DFT results

α2-trititanium aluminide, lead replacing titanium (Pb_Ti), 8.33% Pb
functional: TM
computed HOMO-LUMO gap: 0.000 eV

HfTiFe2Ir2Ga2 (space group P-4m2)
functional: r2SCAN+rVV10
computed HOMO-LUMO gap: 0.189 eV

In4N3P (space group Pm)
functional: DFT-PBEsol
computed HOMO-LUMO gap: 0.000 eV

CaH4SeO6 (space group C2/c), neutral vacant hydrogen site (Va_H) (site 1 of 2), 24-atom cell
functional: DFT-r2SCAN
computed HOMO-LUMO gap: 1.860 eV

HfAt4 (space group P-1), vanadium replacing hafnium, 1 in 6
functional: HSE06+D3(BJ)
computed HOMO-LUMO gap: 0.045 eV
net μ_spin per cell: 1 μB
maximum site-projected spin moment: 1.996 μB

Mg2Zn3S4Te (space group Cm)
functional: DFT-PBEsol
computed HOMO-LUMO gap: 0.119 eV

Ca2AlGeP (space group P-1), indium replacing aluminum (In_Al), 1 in 6
functional: PBEsol+D3(BJ)
computed HOMO-LUMO gap: 0.039 eV

Bi2InSe4Cl (space group C2/m), neutral Bi vacancy, 24-atom cell
functional: MGGAC
computed HOMO-LUMO gap: 0.000 eV

HfPtSi (space group Pnma), zinc replacing platinum (Zn_Pt), 1 in 8
functional: DFT-r2SCAN
computed HOMO-LUMO gap: 0.000 eV

In4S3Se3 (space group C2)
functional: SCAN+rVV10
computed HOMO-LUMO gap: 0.194 eV

Ba2FeNbO6 (barium iron niobate) (space group Fm-3m), sulfur replacing oxygen (S_O), 1 in 24
functional: N12
remark: not the ground state; doubtful: the moment doesn't fit the electron count, so bands are partly filled on this k-mesh
computed HOMO-LUMO gap: 0.000 eV

ZnN6 (space group C2), carbon replacing nitrogen (C_N) (site 6 of 8), 8.33% C
functional: HISS
computed HOMO-LUMO gap: 3.369 eV
net μ_spin per cell: 1 μB
maximum site-projected spin moment: 0.377 μB

ZrSe3 (zirconium triselenide) (space group P21/m)
functional: GFN1-xTB (tight binding)
computed HOMO-LUMO gap: 0.057 eV

NbAs2 (niobium diarsenide) (space group C2/m), zinc replacing arsenic (Zn_As) (8-fold site), 1 in 24
functional: DFT (LDA)
computed HOMO-LUMO gap: 0.000 eV

ZnVF5 (space group C2/c), neutral F vacancy (site 2 of 3), 28-atom cell
functional: DFT-HSE06
computed HOMO-LUMO gap: 1.003 eV
net μ_spin per cell: 9 μB
maximum site-projected spin moment: 2.681 μB

ZrSiO4 (space group I41/amd), Ru substituting for Si, 1 in 8
functional: DD-RSH-CAM
computed HOMO-LUMO gap: 3.890 eV
net μ_spin per cell: 2 μB
maximum site-projected spin moment: 1.191 μB